[PBE0-D3(BJ)/SMD//B3LYP-D4] Al–N bond cleavage in AlCl₂(H₂O)-NH₂ (a cluster model of AlN) by H₃PO₄ in aqueous solution, 3 further explicit waters, etchant at 1 mol/L, a path on which the metal first binds the new group (remark: this method missed its lab check; the metal has fewer neighbors than in many solids, so may react far more easily than its film; the metal may hold too few waters; ωB97M-V's barriers on metals are below measured ones): activation free energy at 25 °C (largest rise from the reactants or any earlier minimum) = 63.0 kJ mol⁻¹, log10 of the per-bond transition state theory rate in s⁻¹ at 25 °C in 1 M etchant = 1.7
[rev-vdW-DF2] cyclo[C(CH₃)(O)CHCHCHCH]* → (MeCp)* + O* on the Rh(100) surface (remark: not checked against measurements): Δ_rE for separately adsorbed species = -0.72 eV
[LC-ωPBE-D3(BJ)/SMD//B3LYP-D4 with no outer waters] aqueous conversion of [Bi(SO4)(OH)(H2O)5] (distorted pentagonal bipyramidal, singlet, ligand bound by 1 sulfuryl O) to [Bi(SO4)(OH)(H2O)3] (octahedral, singlet, ligand bound by 2 sulfuryl O), balanced by liquid water; ligand, in any protonation state: sulfate (remark: not checked against measurements): change in standard Gibbs free energy at 25 °C = -12.1 kJ mol⁻¹
[RPBE//rev-vdW-DF2] dissociation of adsorbed Al(CH₃)₂Cl into adsorbed Al(CH₃)Cl and CH₃ on the Al/Sc-terminated Al₃Sc(111) surface bearing 5.2 I atoms per nm², 1.16 nm² cell (remark: the layer rearranges into a higher form than its reference, and a lower one may exist; the reactant is unbound in this method, so this means little): activation energy from the adsorbed reactant = 1.34 eV
[r²SCAN+rVV10] isolated Mn adatom on Ru(101̄0) (remark: this method missed its lab check on metal adatoms; the slab's magnetism may be an artefact): energy change on adsorbing an isolated atom on the surface (negative if bound) = -4.027 eV
[PBEsol ΔSCF on HSE06 geometries] a-SiO₂-coated a-InGaZnO₄ (model structure 2), In atom (bonded to 5 O at 2.04 to 2.44 Å and 1 F at 2.30 Å; bonded to the added F; 1.3 Å into the amorphous InGaZnO4 from the interface) at an O vacancy with added F (charge +1; 0.5 Å into the amorphous SiO2 from the interface) in a stack (remark: atoms' shifts narrowly missed their lab check; one small model of the interface; includes a wider rearrangement of the stack): ΔE_B(In 3d) referenced to the average line position inside the a-InGaZnO₄ layer without the defect = 0.83 eV, initial-state (IS) core-level shift ΔE_IS of In 3d, with the mean binding energy inside the defect-free amorphous InGaZnO₄ taken as zero = 0.65 eV, In 3d binding energy shift arising from final-state effects, relative to the average line inside the amorphous InGaZnO₄ in the absence of the defect = 0.18 eV
[RPBE//rev-vdW-DF2] Al(Me-amd)Cl adsorbed on Al/Cu-terminated η2-CuAl(001) (axes b < c < a), Me-amd: N,N'-dimethylacetamidinate (remark: the same calculation in rev-vdW-DF2 missed its lab check): formation energy w.r.t. Al(s) + CH₄(g) + NH₃(g) + HCl(g) + H₂(g) = 2.60 eV
[r2SCAN] amorphous indium gallium zinc oxide with an atomic ratio of In:Ga:Zn = 1:4:1, O atom (bonded to 3 Ga; 3.84 Å from the defect) at interstitial H (charge -1; as H on metal; nearest metals In at 1.7 Å, Ga at 2.6 Å, In at 2.7 Å, Ga at 2.8 Å and Zn at 2.8 Å) (remark: not checked against measurements; a learned potential made the glass; usually not the lowest form at this charge; without the cell's charged background, about 0.2 eV higher per unit of positive charge; with the core hole its sign may differ): initial-state O 1s core-level shift (CLS) from the mean O binding energy in the defect-free film = 0.62 eV, initial-state O 1s core-level shift (CLS) from the same atom's binding energy in the pristine structure = 0.04 eV